First-principles data

According to PBEsol (partly with r2SCAN force constants) + T-matrix and Boltzmann transport, Y at the C position in 3C-silicon carbide (charge +3, Y relaxed off the site, no free-carrier scattering) (remark: the same calculation in r2SCAN missed its lab check on dopants that give free carriers; the defect's scattering is probably a little low; may not be converged in the phonon mesh; rough, as it's largely extrapolated to long waves; from a small supercell, whose images affect the defect strongly) has a lattice thermal conductivity at 300 K for a defect concentration of 1 × 10²¹ cm⁻³ of 44.3 W/(m·K).
According to PBEsol (partly with r2SCAN force constants) + T-matrix and Boltzmann transport, Fe on Ga's site in β-Ga2O3 (space group C2/m) (octahedral Ga site, charge +2, 3 unpaired electrons, no free-carrier scattering, averaged over directions) (remark: the same calculation in r2SCAN missed its lab check on dopants that give free carriers; the defect's scattering is probably a little low; leaves out scattering by the defect's spin or reorientation; the change in the bonds probably reaches beyond the atoms calculated; sensitive to a small gap between the defect's levels) has a lattice thermal conductivity at 300 K for a defect concentration of 1 × 10¹⁷ cm⁻³ of 17.0 W/(m·K), a κ_lat(300 K) at a defect concentration of 1×10¹⁸ cm⁻³ of 16.9 W/(m·K), a 300 K lattice thermal conductivity at a defect density of 1E19 cm-3 of 16.7 W/(m·K), a lattice thermal conductivity (LTC) with 1 × 10^20 defects/cm^3 at T = 300 K of 14.8 W/(m·K) and a lattice thermal conductivity at 300 K for a defect concentration of 1 × 10²¹ cm⁻³ of 8.90 W/(m·K).
At the r2SCAN + T-matrix and Boltzmann transport level, a substitutional Ge dopant in diamond (carbon) (neutral, 1e20 defects/cm³) (remark: this method missed its lab check) shows a lattice thermal conductivity κ_L at 300 K in the mass-only approximation for defect scattering of 604 W/(m·K) and a lattice thermal conductivity at 300 K with defect scattering from force-constant changes only of 1180 W/(m·K).